{"formula": "amorphous Al2O3 with 7.2 OH per nm²", "case": "reaction O-H* + Ru(tmm)(CO)3 → O-Ru(CO)3(tmm·H)* (Ru(tmm)(CO)3 = tricarbonyl(trimethylenemethane)ruthenium) at a full inhibitor layer of acetylacetone (enol) (bound by Hacac + OH* → C5H7O2* + H2O; 3.6 per nm²), less one molecule per cell,, 1.11 nm² cell", "xc": "ωB97M-V//r2SCAN+rVV10", "remark": "not checked against measurements; an unconfirmed saddle; one patch of a glass that a learned potential made; the slab has a lower form", "TS energy relative to separated reactants [eV]": 1.45, "activation energy from the adsorbed state [eV]": 1.98, "ETS(inhibited) − ETS(uninhibited), each at its best site [eV]": 0.81}
{"formula": "Si", "sg": "Fd-3m", "case": "interstitial Ta at the Lomer edge dislocation, Burgers vector 1/2⟨110⟩, line along ⟨110⟩, glide plane (001), core structure: 5/7 ring, one defect per 15.4 Å of line", "xc": "r²SCAN", "remark": "this method missed its lab check; the crystal between the cell's cores is strongly sheared", "Eb to the dislocation (Eb > 0 attractive), EF − E_VBM = 0.21 eV [eV]": 1.17, "Eb to the dislocation (Eb > 0 attractive), EF − E_VBM = 0.54 eV [eV]": 1.51}
{"formula": "substitutional Sn at the Ir site 0.8 Å below the Si-terminated IrSi(011) surface", "case": "axes b < a < c, Sn relaxes off the site", "xc": "rev-vdW-DF2", "remark": "this method missed its lab check on pure metals", "impurity formation energy E_form for Sn in place of Ir, relative to the elemental solids α-Sn and Ir [eV]": 0.22}
{"formula": "tungsten cluster (n = 5) on a monolayer MoS2 support", "case": "unreacted with the surface", "xc": "PBEsol", "remark": "the same calculation in r2SCAN+rVV10 missed its lab check; rests on an intact structure that is metastable against reacting with the surface; the flat form isn't level", "energy of the heaped or upright form less the flat-lying form [eV]": -2.47}